{"compound": "CaSb₂F₁₂", "system": "neutral F vacancy (site 1 of 6) in a sheet, calculated in a cell of 30 atoms", "method": "HSE", "remark": "doubtful", "valence band maximum below the vacuum level [eV]": 8.9}
{"compound": "AlOCl", "system": "neutral O vacancy in a sheet, calculated in a cell of 24 atoms", "method": "HLE17", "valence band maximum below the vacuum level [eV]": 9.7}